Formula; Symmetry; System; Functional; Remark; E_form [eV atom⁻¹]
ScTaPd6; Cmmm; -; r2SCAN meta-GGA; -; -0.69
orthorhombic TaCr2BC; Pmc21; -; DFT (PBEsol); -; -0.10
rhombohedral ordered Hg0.4Cd0.6Te; R3m; -; rSCAN; doubtful: it includes the strain energy of another functional's geometry; -0.41
rhombohedral Li2CaAg2As2; R-3m; -; LAK; doubtful: it includes the strain energy of another functional's geometry; -0.60
tetragonal Pb4CdTe5; I4/mmm; -; MACE-MPA-0 (machine-learned potential); -; -0.40
NiGe4; P3121; -; r2SCAN meta-GGA; -; 0.11
trigonal LiCu2F6; P321; -; PBEsol+D3(BJ); doubtful: it includes the strain energy of another functional's geometry; -1.66
triclinic ZrICl; P1; ordered variant in P1; r2SCAN+D3(BJ)+SOC; doubtful: it includes the strain energy of another functional's geometry; -1.59
orthorhombic GaAl4AsSb4; Imm2; -; optPBE-vdW; doubtful: it includes the strain energy of another functional's geometry; -0.25
tetragonal Ca4Cu8PbGeAs6; I-42m; -; OFR2; doubtful: it includes the strain energy of another functional's geometry; -0.49
tetragonal Cu2CoCl4; I-42m; -; HSE06 hybrid DFT; -; -0.93
trigonal SnGe8Si3; P3m1; -; mBEEF; doubtful: it includes the strain energy of another functional's geometry; 0.07
tetragonal Cu3BiTe4; I-42m; -; DFT (PBEsol); -; -0.02
tetragonal ordered ZnSe0.2Te0.8; I-4m2; -; DFT (PBEsol); -; -0.44
U2Fe2Ga; P4/mbm; -; HSE06 hybrid DFT; doubtful: it includes the strain energy of another functional's geometry; 0.34
trigonal Mg3Pd4Cd2; P-3m1; -; HSE06 hybrid DFT; -; -0.67
tetragonal La2PtGa10; I4/mmm; -; DFT (PBEsol); -; -0.59
monoclinic CsRbOsO4; C2; -; SevenNet-l3i5 (machine-learned potential); -; -1.35
monoclinic Au3Ni4; C2/m; -; mBEEF; doubtful: it includes the strain energy of another functional's geometry; 0.04
tetragonal Ti4MoRh3; P4/mmm; -; DFT (PBEsol); -; -0.64
rhombohedral Ti2IrCo; R-3m; -; vdW-DF; doubtful: it includes the strain energy of another functional's geometry; -0.65
Sc2Zn3Si; Fmmm; -; DFT (PBEsol); -; -0.51
PbZrPI; R3m; -; DFT-LDA; doubtful: it includes the strain energy of another functional's geometry; -0.61
rhombohedral PbSi6C3; R3m; -; mBEEF; doubtful: it includes the strain energy of another functional's geometry; 0.23
trigonal SrHg5P4; P-3m1; -; r2SCAN meta-GGA; -; -0.02
monoclinic MgSn2ZnTe4; P2/m; -; DFT (PBEsol); -; -0.36
trigonal Au2C2N2TeSe; P3m1; -; r2SCAN meta-GGA; -; 0.50
tetragonal LuHfIn; P4/nmm; -; r2SCAN meta-GGA; -; -0.29
trigonal WMoSi4C6; P3m1; -; SevenNet-0 (machine-learned potential); -; 0.00
trigonal Mg3Pd4Al2; P-3m1; -; r2SCAN meta-GGA; -; -0.73
C10H6As4Te4; Fmmm; -; DFT-LDA; doubtful: it includes the strain energy of another functional's geometry; 0.49
Zr2OsCo; R-3m; -; HSE06 hybrid DFT; not the ground state; -0.63